## SnGe4Te5 [I4/m]
r2SCAN+rVV10 results
enthalpy of formation: -0.06 eV/atom